CuFe4S4 (space group Pmm2, orthorhombic)
functional: HSE06
computed direct band gap: 0.56 eV

CuVF7 (space group P2_1/m, monoclinic)
functional: r2SCAN+U
heat of formation: -2.46 eV/atom

CsLiPb2 (space group Fd-3m)
functional: r2SCAN
volume per atom: 39.7 Å³/atom

Li3ZnInSi2 (space group R3m, rhombohedral)
functional: r2SCAN+rVV10
theoretical density: 3.64 g cm⁻³
atomization energy per atom: 2.89 eV/atom

SbAs7 (space group Pm, monoclinic)
functional: r2SCAN+rVV10
computed direct band gap: 0.21 eV

FeCN2 (space group R-3m, rhombohedral)
functional: PBE
total magnetic moment per atom: 0.00 Bohr magnetons per atom

Rh3Ge (space group Pm-3m)
functional: PBE
theoretical density: 11.15 g cm⁻³
energy relative to the most stable decomposition products: 137 meV/atom
atomization energy per atom: 5.43 eV/atom
D(EF): 1.39 per eV per atom

CsInBr2 (space group Pmm2)
functional: r2SCAN+rVV10
heat of formation: -1.36 eV/atom

CuTiF4 (space group P2_1/c, monoclinic)
functional: HSE06
computed direct band gap: 3.06 eV

Zr3Fe3Ga2Si (space group P-62m, hexagonal)
functional: PBE
heat of formation: -0.51 eV/atom

K2MoBr5 (space group P4/mmm, tetragonal)
functional: r2SCAN+rVV10
total magnetic moment per atom: 0.00 Bohr magnetons per atom

LuCl3 (space group P6_3/m, hexagonal), spin-restricted
functional: r2SCAN+rVV10
volume per atom: 24.1 Å³/atom